Simulation summary

r2SCAN meta-GGA predicts that CsYIn2I4Br2 (P1) (-1% uniaxial strain along [001]) (remark: doubtful: this method may have relaxed the cell to another structure than the given one) has a static dielectric constant of 11.7.

r2SCAN meta-GGA predicts that Mg2SnSiN4 (I-4) has a static dielectric constant of 8.9.

GGA-PBEsol predicts that KTlS (P3m1) has a static dielectric constant of 9.9.

GGA-PBEsol predicts that Li₃PTeSe₃ (Cm) ((100)-plane biaxial strain: +1.5%, cell clamped out of plane) has a static dielectric constant of 10.6.

GGA-PBEsol gives NaAsCO (R3̄) a static dielectric constant of 6.6.

r²SCAN+D3(BJ) predicts that K₂Li₂SeTe (P4mm) ([110] axis strained by +2.4%, remaining dimensions unchanged) has a static dielectric constant of 8.2.

GGA-PBEsol predicts that Be₂CdZnSe₄ (P3m1) (remark: doubtful) has a static dielectric constant of 9.3.

r2SCAN meta-GGA predicts that YInGe₂O₇ (C2) (under biaxial strain of -2% in the (001) plane) has a static dielectric constant of 11.7.